crystal & space group & theory & remark & relative energy E_rel (reference: Ia-3 structure) [meV per atom] \\
\hline
monoclinic Y2O3 & C2/m & r²SCAN+rVV10 & doubtful: it includes the strain energy of another functional's geometry & 22.91 \\